Q: What does DFT-PBE give for a two-dimensional structure of Ti2S2Se?
A: The calculated band-gap energy is 0.00 eV.